Compound	Symmetry	Method	Result
K3Bi5Cu2S10	Pnnm, No. 58	r²SCAN+rVV10	G 21.8 GPa; elastic modulus 55.3 GPa; Poisson ratio (ν) 0.27; density 5.33 g cm⁻³; K 38.6 GPa; Ranganathan–Ostoja-Starzewski anisotropy index 0.40
VPd7	I4/mmm	r²SCAN + spin-orbit coupling	MAE per unit volume 0.066 MJ/m³; E_MAE 0.048 meV per magnetic atom
C12H15ClN2OS	P-1, No. 2	r²SCAN+rVV10	G 5.0 GPa; elastic modulus 13.3 GPa; Poisson ratio (ν) 0.31; density 1.42 g cm⁻³; K 11.1 GPa; Ranganathan–Ostoja-Starzewski anisotropy index 2.6
Na2LiI2Br	Cmc21, No. 36	r²SCAN+rVV10	average volume per atom 30.0 Å³/atom
Sc2MgSiC	P4/mmm, No. 123	r2SCAN	C_abs/V of a small sphere in water (400–700 nm) 12 μm²/μm³; C_abs/V of a small sphere in water (700–1350 nm) 4.3 μm²/μm³
magnesium imide	P6/m, No. 175	r2SCAN	effective mass of electrons in the (001) plane 0.42 m_e; electron mass parallel to the c-axis 0.38 m_e
TlCoTiS3	P21/m, No. 11	r2SCAN	net magnetic moment μ 0.00 μB/atom
Fr2NaMnAs2	Ibam	r²SCAN+rVV10	Mn 3d projected DOS at the Fermi level (states/eV per Mn atom) 0.18; As 4s projected DOS at the Fermi level (states/eV per As atom) 0.017; As 4p projected DOS at the Fermi level (states/eV per As atom) 0.39
C24H16HgMn2N4S6Sb2	P-1	r²SCAN+rVV10	hole mass 5° off [110] 17 m_e
Gd3InS6	Pnnm	r2SCAN	electron DOS mass mde 0.82 m_e; effective density of states in the conduction band at room temperature 1.9e+19 per cm³; ΔE to next CB (same spin) 0.00 eV; hole effective mass mh* 1.6 m_e; density of states effective mass of holes 2.7 m_e; VB effective density of states at room temperature 1.1e+20 per cm³
NH4FrF2	Pnma	r2SCAN	electron DOS mass mde 0.45 m_e; effective density of states in the conduction band at room temperature 7.5e+18 per cm³; gap to the next-higher conduction band 0.87 eV; hole effective mass mh* 5.8 m_e; density of states effective mass of holes 9.0 m_e; VB effective density of states at room temperature 6.7e+20 per cm³
Sc2ZrRh	Imm2, No. 44	r2SCAN	average volume per atom 20.4 Å³/atom
Pt2Te3S	C2/m, No. 12	r²SCAN+rVV10	44 component of the elastic stiffness tensor in Voigt notation 29.3 GPa; 55 component of the elastic stiffness tensor in Voigt notation 27.7 GPa; 66 component of the elastic stiffness tensor in Voigt notation 19.7 GPa; 15 component of the elastic stiffness tensor in Voigt notation -23.3 GPa; 25 component of the elastic stiffness tensor in Voigt notation -15.8 GPa; 35 component of the elastic stiffness tensor in Voigt notation -28.1 GPa
CaPd4Bi2	P42/mnm, No. 136	r2SCAN	closest Pd–Bi contact distance 2.74 Å; closest Ca–Bi contact distance 3.30 Å
CaSc6Se8	Fm-3m	r2SCAN	N(EF) 0.38 per eV per atom
Pd12AuIn3	P4/mmm, No. 123	r2SCAN	average Bader volume per Pd atom 16.1 Å^3; average Bader volume per Au atom 17.4 Å^3; average Bader volume per In atom 14.5 Å^3